Simulation summary

[PBEsol+DMFT at 600 K with a fixed double counting, paramagnetic] Ti4NbIn3 (Cmmm), double counting: fixed, bands: pbesol, kelvin: 600: paramagnetic DMFT band gap = 0.0 eV, DFT+DMFT mass enhancement factor = 1.20, Sommerfeld coefficient γ per formula unit from DMFT = 9.5 mJ/(mol K²), largest dynamically screened local magnetic moment along a single axis in the paramagnetic phase (DMFT) = 0.10 Bohr magnetons, largest equal-time local moment ⟨m_z²⟩^(1/2) from dynamical mean-field theory (DMFT) = 1.70 Bohr magnetons
[r²SCAN+rVV10] ZrSeS (P3m1): average volume per atom = 24.2 Å3/atom
[r²SCAN] Th2N2Te (I4/mmm): calculated density = 9.28 g/cm3, signed distance to the hull of all other phases (positive above) = -368 meV per atom, E_coh per atom = 6.83 eV/atom; vs observed: density = 9.44 g/cm³ (U2N2Sb type, X-ray density, X-ray diffraction)
[BEEF-vdW against the same mixture relaxed again] NaAlTiO4 (Pmc21), compare: mixture: ΔE vs. competing-phase mixture (BEEF-vdW) = 45 meV per atom
[r²SCAN] Mn24Fe5 (Fmm2): calculated density = 6.69 g/cm3, signed distance to the hull of all other phases (positive above) = 120 meV per atom, E_coh per atom = 3.36 eV/atom, density of states at the Fermi level = 0.82 per eV per atom
[the RPA on the bulk modulus (on r²SCAN's orbitals)] TiGa2 (I41/amd): bulk modulus in the random-phase approximation = 113 GPa
[r²SCAN] VRh8 (I4/mmm), (301) slab: work function Φ = 5.01 eV
[r²SCAN+DMFT at 600 K] Cu3Mo2O9 (P21/m), double counting: following, bands: r2scan, kelvin: 600: magnetic-ion share of the DMFT DOS at the gap edge where that share is smaller (0 if gapless or if a wide band sets the gap) = 53 %